compound & space group & case & method & remark & surface energy [J/m2] \\
\hline
CaCoOTe(21-30) surface & P6$_{3}$mc & - & r2SCAN+U & - & 0.47 \\
MgAuIn(10-11) surface & P-62m & - & r2SCAN+rVV10 & - & 0.88 \\
Cu$_{2}$ZnGeTe$_{3}$S(010) surface & P1 & - & r2SCAN meta-GGA & - & 0.39 \\
Hf$_{5}$NiPb$_{3}$(21-30) surface & P6$_{3}$/mcm & spin-unpolarized & r2SCAN+rVV10 & - & 1.59 \\
chalcopyrite NaPN2 & I-42d & (101) surface & r2SCAN+rVV10 & may be polar & 2.16 \\
Y$_{2}$Ir$_{5}$B$_{4}$(011) surface & Fmmm & - & r2SCAN meta-GGA & - & 2.09 \\
Sm2ErGa2 & P4/mbm & (001) surface & r2SCAN meta-GGA & - & 1.28 \\
Zn$_{2}$OS(103) surface & I-42d & - & r2SCAN+rVV10 & - & 1.01 \\
Mn4FeGa & Cm & (310) surface & r2SCAN meta-GGA & - & 1.64 \\
Zr$_{4}$O(10-11) surface & R-3 & - & r2SCAN+rVV10 & - & 2.18 \\
TiVI$_{6}$(01-15) surface & R3 & - & r2SCAN meta-GGA & may be polar & 0.11 \\
Ag2HgSnSe4 & Pmn21 & (010) surface & DFT (PBEsol) & - & 0.15 \\
ZrZnGa$_{2}$(111) surface & P4/mmm & - & r2SCAN meta-GGA & - & 1.30 \\
Ta4NiAl & P4/nbm & (210) surface, no spin & r2SCAN meta-GGA & - & 2.74 \\
Ti$_{2}$NbC$_{3}$(10-12) surface & P-3m1 & - & r2SCAN meta-GGA & - & 1.61 \\
hcp hafnium metal(10-12) surface & P6$_{3}$/mmc & - & r2SCAN+rVV10 & - & 2.35 \\
MnRu$_{3}$(0001) surface & P6$_{3}$/mmc & - & r2SCAN meta-GGA & - & 2.41 \\
Pd$_{13}$B$_{2}$(10-1) surface & P-1 & - & r2SCAN meta-GGA & - & 1.71 \\
Co$_{3}$Al$_{2}$Si(10-10) surface & P-3m1 & - & r2SCAN meta-GGA & - & 2.38 \\
ordered Ba$_{0.125}$Ca$_{0.875}$F$_{2}$(110) surface & Fm-3m & - & r2SCAN meta-GGA & - & 0.59 \\
YHf3N4 & R-3m & (0001) surface & r2SCAN meta-GGA & - & 2.24 \\
Hf$_{2}$Ti$_{3}$Si$_{4}$(102) surface & P2$_{1}$/c & - & r2SCAN meta-GGA & - & 2.20 \\
GdCo$_{2}$Ni$_{2}$B(110) surface & Cmmm & - & r2SCAN meta-GGA & - & 2.01 \\
AuSi(100) surface & Pnma & - & r2SCAN meta-GGA & - & 0.76 \\
CuMg2InS4 & Pmn21 & (120) surface & r2SCAN meta-GGA & - & 0.56 \\
η2-CuAl(51-1) surface & - & - & DFT (PBEsol) & - & 1.48 \\
La$_{2}$Co(10-1) surface & C2/m & spin-unpolarized & r2SCAN+rVV10 & - & 0.87 \\
Zr$_{2}$Pd(101) surface & I4/mcm & - & r2SCAN+rVV10 & - & 2.05 \\
half-Heusler ZrPdSn(311) surface & - & - & r2SCAN meta-GGA & may be polar & 1.89 \\
Na2HgSnTe4 & I-4 & (131) surface & r2SCAN+rVV10 & perhaps lowered by a distortion & 0.32 \\
orthorhombic strontium tin oxide(121) surface & Pnma & - & DFT (PBEsol) & - & 1.26 \\
V$_{2}$Cr$_{2}$C$_{3}$(131) surface & Cmcm & - & r2SCAN meta-GGA & - & 2.21 \\